Calculated properties

Formula & Space group & Case & Functional & Result & expt. \\
\hline
Sc$_{6}$ZnAl$_{5}$ intermetallic & Cmmm & - & DFT-r2SCAN & a-axis lattice constant 4.752 Å; lattice constant b 14.27 Å; cell length c 6.765 Å; density ρ 3.402 g/cm^3; mean nearest-neighbour (NN) spacing 2.900 Å & - \\
MnFe$_{6}$Al$_{5}$ intermetallic & Cmmm & -3% biaxial strain in the (001) plane & DFT-PBEsol & a-axis lattice constant 3.880 Å; lattice constant b 11.64 Å; cell length c 5.830 Å; density ρ 6.623 g/cm^3; mean nearest-neighbour (NN) spacing 2.406 Å; min. Mn–1NN distance 2.397 Å & - \\
EuCl3 & P63/m & - & DFT-PBEsol & a-axis lattice constant 7.368 Å; cell length c 4.111 Å; density ρ 4.438 g/cm^3; mean nearest-neighbour (NN) spacing 2.832 Å & a = 7.37, c = 4.13 Å (hexagonal), density 4.41 g/cm³ (hexagonal, 298 K, X-ray density) \\
Sn2H2Cl4 & P21/c & at 1 GPa & r2SCAN+rVV10 & a-axis lattice constant 7.429 Å; lattice constant b 6.025 Å; cell length c 8.485 Å; density ρ 3.486 g/cm^3; mean nearest-neighbour (NN) spacing 2.020 Å; min. H–1NN distance 1.695 Å & - \\
Zr4FeN2 & Cmcm & spins ferromagnetic & DFT-PBEsol & a-axis lattice constant 3.243 Å; lattice constant b 10.90 Å; cell length c 11.55 Å; density ρ 7.301 g/cm^3; mean nearest-neighbour (NN) spacing 2.293 Å & - \\
Ag$_{10}$AlCd intermetallic & C2/m & -2.25% biaxial strain in the (010) plane & DFT-r2SCAN & a-axis lattice constant 9.445 Å; lattice constant b 9.007 Å; cell length c 4.885 Å; density ρ 9.904 g/cm^3; mean nearest-neighbour (NN) spacing 2.824 Å; min. Cd–1NN distance 2.887 Å & - \\
CSe$_{2}$ & P4$_{2}$/mnm & at 3 GPa & r2SCAN+rVV10 & a-axis lattice constant 5.031 Å; cell length c 5.644 Å; density ρ 3.952 g/cm^3; mean nearest-neighbour (NN) spacing 1.685 Å; min. Se–1NN distance 1.685 Å; longest Se–X distance (X = first-shell neighbor) 1.685 Å & - \\
Hg$_{2}$Zn$_{4}$S$_{2}$Te$_{3}$Se & Cm & - & DFT-r2SCAN & a-axis lattice constant 22.04 Å; lattice constant b 4.214 Å; cell length c 7.283 Å; density ρ 6.181 g/cm^3; mean nearest-neighbour (NN) spacing 2.486 Å; angle between the a and c axes of the conventional cell 109.2 degrees & - \\